First-principles data

With mBEEF, we obtain for the (10-10) surface of CaPt2In (P63/mmc) (slab thickness = 3.9 Å) a work function of 3.6 eV.
With WC, we obtain for the (0 0 1) surface of MgInBi (Pnma) (slab thickness = 12.8 Å) (remark: doubtful: it includes the strain energy of another functional's geometry) a surface energy of 0.7 J/m2.
Calculations on the (1 0 0) surface of BaZn2Si2 (I4/mmm) (slab thickness = 8.9 Å) with r2SCAN+SOC yield a work function of 3.1 eV.
Calculations on Ti2CoNi (Amm2) with mBEEF (remark: doubtful: it includes the strain energy of another functional's geometry) yield a formation energy of -0.4 eV/atom.
Calculations on a (001) slab of In2HfO5 (ca. 11 Å thick, in the ordered crystal's own setting) with DFT (r2SCAN) yield an electron affinity of 3.7 eV.
With HISS, we obtain for the (1 0 0) surface of CoPd3Ni4 (I4/mmm) (slab thickness = 9.2 Å) (remark: doubtful: the cells may be in different spin or electronic states, so their differences needn't come from the stated change) a net magnetic moment of 0.8 μB/atom.
With hybrid DFT (HSE06), we obtain for TaNb5W2 (I4/mmm) a theoretical band gap of 0.0 eV.
With HISS, we obtain for Mg2MnGaN4 (Pmn21) a theoretical band gap of 2.2 eV.
Calculations on an As-on-Te substitution (As_Te) (site 1 of 2) in Pb8Se5Te3 (C2/m) (1 in every 9 substituted) with DFT (r2SCAN) yield a substitution energy of 1.4 eV.
With r2SCAN+rVV10, we obtain for the (11-20) surface of Sc2SeS (R3m) (slab thickness = 7.3 Å) a density of states within about 0.2 eV of the Fermi level of 0.650 states/eV per atom.
Calculations on a neutral Al vacancy (site 2 of 2) in Al2SnWO8 (Cm) (36-atom cell) with EV93 yield a theoretical widest gap near the Fermi level of 2.390 eV and a theoretical gap between filled and empty levels of 0.000 eV.
With DFT-PBEsol, we obtain for a (10-10) slab of Ta2Nb (thickness ≈ 12 Å, indexed as {211} in the underlying cubic cell, V substituted for the outermost Ta) a theoretical band gap of 0.0 eV.